{"formula": "gaseous Ta(NtBu)(NEt2)2", "case": "name: (tert-butylimido)bis(diethylamido)tantalum", "xc": "binary-encounter-Bethe (BEB) theory on Hartree-Fock orbitals with an ωB97M-V threshold", "remark": "not checked against measurements; Hartree-Fock's electronic state may differ from DFT's", "rate coefficient for ionization by electron impact (Maxwell–Boltzmann distribution, k_BT_e = 2 eV) [m³/s]": 1.7e-15, "rate coefficient for ionization by electron impact (Maxwell–Boltzmann distribution, k_BT_e = 3 eV) [m³/s]": 1e-14, "rate coefficient for ionization by electron impact (Maxwell–Boltzmann distribution, k_BT_e = 5 eV) [m³/s]": 5.8e-14, "rate coefficient for ionization by electron impact (Maxwell–Boltzmann distribution, k_BT_e = 10 eV) [m³/s]": 2.9e-13}
{"formula": "gaseous SnOF", "case": "name: fluorooxotin", "xc": "binary-encounter-Bethe (BEB) theory on Hartree-Fock orbitals with an ωB97M-V threshold", "remark": "not checked against measurements", "rate coefficient for ionization by electron impact (Maxwell–Boltzmann distribution, k_BT_e = 2 eV) [m³/s]": 9e-17, "rate coefficient for ionization by electron impact (Maxwell–Boltzmann distribution, k_BT_e = 3 eV) [m³/s]": 8.3e-16, "rate coefficient for ionization by electron impact (Maxwell–Boltzmann distribution, k_BT_e = 5 eV) [m³/s]": 6e-15, "rate coefficient for ionization by electron impact (Maxwell–Boltzmann distribution, k_BT_e = 10 eV) [m³/s]": 3.4e-14}
{"formula": "gaseous CF2", "case": "name: difluorocarbene", "xc": "binary-encounter-Bethe (BEB) theory on Hartree-Fock orbitals with an ωB97M-V threshold", "remark": "not checked against measurements", "rate coefficient for ionization by electron impact (Maxwell–Boltzmann distribution, k_BT_e = 2 eV) [m³/s]": 2e-17, "rate coefficient for ionization by electron impact (Maxwell–Boltzmann distribution, k_BT_e = 3 eV) [m³/s]": 2.2e-16, "rate coefficient for ionization by electron impact (Maxwell–Boltzmann distribution, k_BT_e = 5 eV) [m³/s]": 2e-15, "rate coefficient for ionization by electron impact (Maxwell–Boltzmann distribution, k_BT_e = 10 eV) [m³/s]": 1.4e-14}
{"formula": "gaseous BF3(SMe2)", "case": "name: (dimethyl sulfide)trifluoroboron", "xc": "binary-encounter-Bethe (BEB) theory on Hartree-Fock orbitals with an ωB97M-V threshold", "remark": "not checked against measurements", "rate coefficient for ionization by electron impact (Maxwell–Boltzmann distribution, k_BT_e = 2 eV) [m³/s]": 1.2e-16, "rate coefficient for ionization by electron impact (Maxwell–Boltzmann distribution, k_BT_e = 3 eV) [m³/s]": 1.2e-15, "rate coefficient for ionization by electron impact (Maxwell–Boltzmann distribution, k_BT_e = 5 eV) [m³/s]": 9.5e-15, "rate coefficient for ionization by electron impact (Maxwell–Boltzmann distribution, k_BT_e = 10 eV) [m³/s]": 6.3e-14}
{"formula": "gaseous Fe(CO)4(OH2)", "case": "name: aquatetracarbonyliron", "xc": "binary-encounter-Bethe (BEB) theory on Hartree-Fock orbitals with an ωB97M-V threshold", "remark": "not checked against measurements; its ionization threshold is unsure; Hartree-Fock's electronic state may differ from DFT's", "rate coefficient for ionization by electron impact (Maxwell–Boltzmann distribution, k_BT_e = 2 eV) [m³/s]": 4.1e-16, "rate coefficient for ionization by electron impact (Maxwell–Boltzmann distribution, k_BT_e = 3 eV) [m³/s]": 2.4e-15, "rate coefficient for ionization by electron impact (Maxwell–Boltzmann distribution, k_BT_e = 5 eV) [m³/s]": 1.4e-14, "rate coefficient for ionization by electron impact (Maxwell–Boltzmann distribution, k_BT_e = 10 eV) [m³/s]": 7.9e-14}
{"formula": "gaseous TaF5(OMe2)", "case": "name: (dimethyl ether)pentafluorotantalum", "xc": "binary-encounter-Bethe (BEB) theory on Hartree-Fock orbitals with an ωB97M-V threshold", "remark": "not checked against measurements; Hartree-Fock's electronic state may differ from DFT's", "rate coefficient for ionization by electron impact (Maxwell–Boltzmann distribution, k_BT_e = 2 eV) [m³/s]": 4e-17, "rate coefficient for ionization by electron impact (Maxwell–Boltzmann distribution, k_BT_e = 3 eV) [m³/s]": 6e-16, "rate coefficient for ionization by electron impact (Maxwell–Boltzmann distribution, k_BT_e = 5 eV) [m³/s]": 6.8e-15, "rate coefficient for ionization by electron impact (Maxwell–Boltzmann distribution, k_BT_e = 10 eV) [m³/s]": 5.7e-14}
{"formula": "gaseous IrBr", "case": "name: iridium monobromide", "xc": "binary-encounter-Bethe (BEB) theory on Hartree-Fock orbitals with an ωB97M-V threshold", "remark": "not checked against measurements; Hartree-Fock's electronic state may differ from DFT's", "rate coefficient for ionization by electron impact (Maxwell–Boltzmann distribution, k_BT_e = 2 eV) [m³/s]": 4.7e-16, "rate coefficient for ionization by electron impact (Maxwell–Boltzmann distribution, k_BT_e = 3 eV) [m³/s]": 3.4e-15, "rate coefficient for ionization by electron impact (Maxwell–Boltzmann distribution, k_BT_e = 5 eV) [m³/s]": 1.9e-14, "rate coefficient for ionization by electron impact (Maxwell–Boltzmann distribution, k_BT_e = 10 eV) [m³/s]": 8.6e-14}
{"formula": "gaseous BeF", "case": "name: beryllium monofluoride", "xc": "binary-encounter-Bethe (BEB) theory on Hartree-Fock orbitals with an ωB97M-V threshold", "remark": "not checked against measurements", "rate coefficient for ionization by electron impact (Maxwell–Boltzmann distribution, k_BT_e = 2 eV) [m³/s]": 1.7e-16, "rate coefficient for ionization by electron impact (Maxwell–Boltzmann distribution, k_BT_e = 3 eV) [m³/s]": 1e-15, "rate coefficient for ionization by electron impact (Maxwell–Boltzmann distribution, k_BT_e = 5 eV) [m³/s]": 5.1e-15, "rate coefficient for ionization by electron impact (Maxwell–Boltzmann distribution, k_BT_e = 10 eV) [m³/s]": 2.2e-14}
{"formula": "gaseous Ti(tBu)Cl3", "case": "name: (tert-butyl)trichlorotitanium", "xc": "binary-encounter-Bethe (BEB) theory on Hartree-Fock orbitals with an ωB97M-V threshold", "remark": "not checked against measurements; Hartree-Fock's electronic state may differ from DFT's", "rate coefficient for ionization by electron impact (Maxwell–Boltzmann distribution, k_BT_e = 2 eV) [m³/s]": 3.2e-16, "rate coefficient for ionization by electron impact (Maxwell–Boltzmann distribution, k_BT_e = 3 eV) [m³/s]": 3.2e-15, "rate coefficient for ionization by electron impact (Maxwell–Boltzmann distribution, k_BT_e = 5 eV) [m³/s]": 2.4e-14, "rate coefficient for ionization by electron impact (Maxwell–Boltzmann distribution, k_BT_e = 10 eV) [m³/s]": 1.4e-13}
{"formula": "gaseous Ir(PF3)2", "case": "name: bis(trifluorophosphine)iridium", "xc": "binary-encounter-Bethe (BEB) theory on Hartree-Fock orbitals with an ωB97M-V threshold", "remark": "not checked against measurements; Hartree-Fock's electronic state may differ from DFT's", "rate coefficient for ionization by electron impact (Maxwell–Boltzmann distribution, k_BT_e = 2 eV) [m³/s]": 4.1e-16, "rate coefficient for ionization by electron impact (Maxwell–Boltzmann distribution, k_BT_e = 3 eV) [m³/s]": 2.8e-15, "rate coefficient for ionization by electron impact (Maxwell–Boltzmann distribution, k_BT_e = 5 eV) [m³/s]": 1.7e-14, "rate coefficient for ionization by electron impact (Maxwell–Boltzmann distribution, k_BT_e = 10 eV) [m³/s]": 8.9e-14}
{"formula": "gaseous Ir(CO)(PH3)", "case": "name: carbonyl(phosphine)iridium", "xc": "binary-encounter-Bethe (BEB) theory on Hartree-Fock orbitals with an ωB97M-V threshold", "remark": "not checked against measurements; Hartree-Fock's electronic state may differ from DFT's", "rate coefficient for ionization by electron impact (Maxwell–Boltzmann distribution, k_BT_e = 2 eV) [m³/s]": 7.6e-16, "rate coefficient for ionization by electron impact (Maxwell–Boltzmann distribution, k_BT_e = 3 eV) [m³/s]": 4.7e-15, "rate coefficient for ionization by electron impact (Maxwell–Boltzmann distribution, k_BT_e = 5 eV) [m³/s]": 2.4e-14, "rate coefficient for ionization by electron impact (Maxwell–Boltzmann distribution, k_BT_e = 10 eV) [m³/s]": 1.1e-13}
{"formula": "gaseous Mo(NH2)2", "case": "name: diamidomolybdenum", "xc": "binary-encounter-Bethe (BEB) theory on Hartree-Fock orbitals with an ωB97M-V threshold", "remark": "not checked against measurements; Hartree-Fock's electronic state may differ from DFT's", "rate coefficient for ionization by electron impact (Maxwell–Boltzmann distribution, k_BT_e = 2 eV) [m³/s]": 6.9e-16, "rate coefficient for ionization by electron impact (Maxwell–Boltzmann distribution, k_BT_e = 3 eV) [m³/s]": 4e-15, "rate coefficient for ionization by electron impact (Maxwell–Boltzmann distribution, k_BT_e = 5 eV) [m³/s]": 2e-14, "rate coefficient for ionization by electron impact (Maxwell–Boltzmann distribution, k_BT_e = 10 eV) [m³/s]": 8.6e-14}
{"formula": "gaseous Hf(MeCp)(NMe2)", "case": "name: (dimethylamido)(methylcyclopentadienyl)hafnium", "xc": "binary-encounter-Bethe (BEB) theory on Hartree-Fock orbitals with an ωB97M-V threshold", "remark": "not checked against measurements; Hartree-Fock's electronic state may differ from DFT's; a ground state's spin is unsure; spin-contaminated", "rate coefficient for ionization by electron impact (Maxwell–Boltzmann distribution, k_BT_e = 2 eV) [m³/s]": 3.1e-15, "rate coefficient for ionization by electron impact (Maxwell–Boltzmann distribution, k_BT_e = 3 eV) [m³/s]": 1.4e-14, "rate coefficient for ionization by electron impact (Maxwell–Boltzmann distribution, k_BT_e = 5 eV) [m³/s]": 5.7e-14, "rate coefficient for ionization by electron impact (Maxwell–Boltzmann distribution, k_BT_e = 10 eV) [m³/s]": 2.2e-13}
{"formula": "gaseous Ge(OH)3", "case": "name: trihydroxogermanium", "xc": "binary-encounter-Bethe (BEB) theory on Hartree-Fock orbitals with an ωB97M-V threshold", "remark": "not checked against measurements", "rate coefficient for ionization by electron impact (Maxwell–Boltzmann distribution, k_BT_e = 2 eV) [m³/s]": 1.4e-16, "rate coefficient for ionization by electron impact (Maxwell–Boltzmann distribution, k_BT_e = 3 eV) [m³/s]": 1.1e-15, "rate coefficient for ionization by electron impact (Maxwell–Boltzmann distribution, k_BT_e = 5 eV) [m³/s]": 7.7e-15, "rate coefficient for ionization by electron impact (Maxwell–Boltzmann distribution, k_BT_e = 10 eV) [m³/s]": 4.5e-14}
{"formula": "gaseous NbCl5(OH2)", "case": "name: aquapentachloroniobium", "xc": "binary-encounter-Bethe (BEB) theory on Hartree-Fock orbitals with an ωB97M-V threshold", "remark": "not checked against measurements; Hartree-Fock's electronic state may differ from DFT's", "rate coefficient for ionization by electron impact (Maxwell–Boltzmann distribution, k_BT_e = 2 eV) [m³/s]": 2.7e-16, "rate coefficient for ionization by electron impact (Maxwell–Boltzmann distribution, k_BT_e = 3 eV) [m³/s]": 2.9e-15, "rate coefficient for ionization by electron impact (Maxwell–Boltzmann distribution, k_BT_e = 5 eV) [m³/s]": 2.3e-14, "rate coefficient for ionization by electron impact (Maxwell–Boltzmann distribution, k_BT_e = 10 eV) [m³/s]": 1.3e-13}
{"formula": "gaseous Si(SiCl3)Cl2", "case": "name: dichloro(trichlorosilyl)silicon", "xc": "binary-encounter-Bethe (BEB) theory on Hartree-Fock orbitals with an ωB97M-V threshold", "remark": "not checked against measurements", "rate coefficient for ionization by electron impact (Maxwell–Boltzmann distribution, k_BT_e = 2 eV) [m³/s]": 4e-16, "rate coefficient for ionization by electron impact (Maxwell–Boltzmann distribution, k_BT_e = 3 eV) [m³/s]": 3.4e-15, "rate coefficient for ionization by electron impact (Maxwell–Boltzmann distribution, k_BT_e = 5 eV) [m³/s]": 2.4e-14, "rate coefficient for ionization by electron impact (Maxwell–Boltzmann distribution, k_BT_e = 10 eV) [m³/s]": 1.3e-13}
{"formula": "gaseous MoO2Br", "case": "name: bromodioxomolybdenum", "xc": "binary-encounter-Bethe (BEB) theory on Hartree-Fock orbitals with an ωB97M-V threshold", "remark": "not checked against measurements; Hartree-Fock's electronic state may differ from DFT's", "rate coefficient for ionization by electron impact (Maxwell–Boltzmann distribution, k_BT_e = 2 eV) [m³/s]": 1.8e-16, "rate coefficient for ionization by electron impact (Maxwell–Boltzmann distribution, k_BT_e = 3 eV) [m³/s]": 1.6e-15, "rate coefficient for ionization by electron impact (Maxwell–Boltzmann distribution, k_BT_e = 5 eV) [m³/s]": 1.2e-14, "rate coefficient for ionization by electron impact (Maxwell–Boltzmann distribution, k_BT_e = 10 eV) [m³/s]": 6.4e-14}
{"formula": "gaseous Sc(OH)", "case": "name: hydroxoscandium", "xc": "binary-encounter-Bethe (BEB) theory on Hartree-Fock orbitals with an ωB97M-V threshold", "remark": "not checked against measurements; its ionization threshold is unsure; Hartree-Fock's electronic state may differ from DFT's; spin-contaminated", "rate coefficient for ionization by electron impact (Maxwell–Boltzmann distribution, k_BT_e = 2 eV) [m³/s]": 2.6e-15, "rate coefficient for ionization by electron impact (Maxwell–Boltzmann distribution, k_BT_e = 3 eV) [m³/s]": 9.7e-15, "rate coefficient for ionization by electron impact (Maxwell–Boltzmann distribution, k_BT_e = 5 eV) [m³/s]": 3.1e-14, "rate coefficient for ionization by electron impact (Maxwell–Boltzmann distribution, k_BT_e = 10 eV) [m³/s]": 8.9e-14}
{"formula": "gaseous Al(OMe)", "case": "name: methoxoaluminium", "xc": "binary-encounter-Bethe (BEB) theory on Hartree-Fock orbitals with an ωB97M-V threshold", "remark": "not checked against measurements", "rate coefficient for ionization by electron impact (Maxwell–Boltzmann distribution, k_BT_e = 2 eV) [m³/s]": 4.4e-16, "rate coefficient for ionization by electron impact (Maxwell–Boltzmann distribution, k_BT_e = 3 eV) [m³/s]": 2.8e-15, "rate coefficient for ionization by electron impact (Maxwell–Boltzmann distribution, k_BT_e = 5 eV) [m³/s]": 1.4e-14, "rate coefficient for ionization by electron impact (Maxwell–Boltzmann distribution, k_BT_e = 10 eV) [m³/s]": 6.2e-14}
{"formula": "gaseous Si(NHtBu)", "case": "name: (tert-butylamido)silicon", "xc": "binary-encounter-Bethe (BEB) theory on Hartree-Fock orbitals with an ωB97M-V threshold", "remark": "not checked against measurements", "rate coefficient for ionization by electron impact (Maxwell–Boltzmann distribution, k_BT_e = 2 eV) [m³/s]": 1.5e-15, "rate coefficient for ionization by electron impact (Maxwell–Boltzmann distribution, k_BT_e = 3 eV) [m³/s]": 7e-15, "rate coefficient for ionization by electron impact (Maxwell–Boltzmann distribution, k_BT_e = 5 eV) [m³/s]": 3.1e-14, "rate coefficient for ionization by electron impact (Maxwell–Boltzmann distribution, k_BT_e = 10 eV) [m³/s]": 1.3e-13}
{"formula": "gaseous LaCl2(NCO)", "case": "name: dichloro(isocyanato)lanthanum", "xc": "binary-encounter-Bethe (BEB) theory on Hartree-Fock orbitals with an ωB97M-V threshold", "remark": "not checked against measurements; Hartree-Fock's electronic state may differ from DFT's", "rate coefficient for ionization by electron impact (Maxwell–Boltzmann distribution, k_BT_e = 2 eV) [m³/s]": 2.5e-16, "rate coefficient for ionization by electron impact (Maxwell–Boltzmann distribution, k_BT_e = 3 eV) [m³/s]": 2.5e-15, "rate coefficient for ionization by electron impact (Maxwell–Boltzmann distribution, k_BT_e = 5 eV) [m³/s]": 1.8e-14, "rate coefficient for ionization by electron impact (Maxwell–Boltzmann distribution, k_BT_e = 10 eV) [m³/s]": 9.9e-14}
{"formula": "gaseous Hf(MeCp)", "case": "name: (methylcyclopentadienyl)hafnium", "xc": "binary-encounter-Bethe (BEB) theory on Hartree-Fock orbitals with an ωB97M-V threshold", "remark": "not checked against measurements; its ionization threshold is unsure; Hartree-Fock's electronic state may differ from DFT's", "rate coefficient for ionization by electron impact (Maxwell–Boltzmann distribution, k_BT_e = 2 eV) [m³/s]": 3.5e-15, "rate coefficient for ionization by electron impact (Maxwell–Boltzmann distribution, k_BT_e = 3 eV) [m³/s]": 1.4e-14, "rate coefficient for ionization by electron impact (Maxwell–Boltzmann distribution, k_BT_e = 5 eV) [m³/s]": 5.3e-14, "rate coefficient for ionization by electron impact (Maxwell–Boltzmann distribution, k_BT_e = 10 eV) [m³/s]": 1.8e-13}
{"formula": "gaseous GaH(OMe)", "case": "name: hydrido(methoxo)gallium", "xc": "binary-encounter-Bethe (BEB) theory on Hartree-Fock orbitals with an ωB97M-V threshold", "remark": "not checked against measurements", "rate coefficient for ionization by electron impact (Maxwell–Boltzmann distribution, k_BT_e = 2 eV) [m³/s]": 3.1e-16, "rate coefficient for ionization by electron impact (Maxwell–Boltzmann distribution, k_BT_e = 3 eV) [m³/s]": 2e-15, "rate coefficient for ionization by electron impact (Maxwell–Boltzmann distribution, k_BT_e = 5 eV) [m³/s]": 1.1e-14, "rate coefficient for ionization by electron impact (Maxwell–Boltzmann distribution, k_BT_e = 10 eV) [m³/s]": 5.4e-14}
{"formula": "gaseous Ta(NEt)Br3", "case": "name: tribromo(ethylimido)tantalum", "xc": "binary-encounter-Bethe (BEB) theory on Hartree-Fock orbitals with an ωB97M-V threshold", "remark": "not checked against measurements; Hartree-Fock's electronic state may differ from DFT's", "rate coefficient for ionization by electron impact (Maxwell–Boltzmann distribution, k_BT_e = 2 eV) [m³/s]": 5.7e-16, "rate coefficient for ionization by electron impact (Maxwell–Boltzmann distribution, k_BT_e = 3 eV) [m³/s]": 4.8e-15, "rate coefficient for ionization by electron impact (Maxwell–Boltzmann distribution, k_BT_e = 5 eV) [m³/s]": 3.2e-14, "rate coefficient for ionization by electron impact (Maxwell–Boltzmann distribution, k_BT_e = 10 eV) [m³/s]": 1.6e-13}